DFT results

formula, method, remark, "E_th (thermochemical, 0 K) [eV]"
gas-phase dissociative ionization e⁻ + Hf(tBu)(OMe)3 → Hf(tBu)(OMe)2 + OCH3⁺ (rearranged) + 2 e⁻, PBE0-D3(BJ)//ωB97X-D3(BJ), not checked against measurements, 12.50
gas-phase dissociative electron attachment e⁻ + AlMe(NH3) → Al(NH3)⁻ (as loosely held pieces) + CH3, r2SCAN-D4//ωB97X-D3(BJ), not checked against measurements, 2.48
gas-phase ion-pair formation e⁻ + Mg(NH2)(OtBu) → Mg(OtBu)⁺ (rearranged) + NH2⁻ + e⁻, PBE0-D3(BJ)//ωB97X-D3(BJ), not checked against measurements, 9.92
gas-phase dissociative ionization e⁻ + AsH(vinyl) → AsH⁺ + C2H3 + 2 e⁻, CCSD(T)//ωB97X-D3(BJ), not checked against measurements, 12.49